Simulation summary

## Mn3Fe2Pt [P3m1]
DFT (LDA) results
remark: not the ground state; doubtful: it includes the strain energy of another functional's geometry
formation energy from the elements: 0.63 eV per atom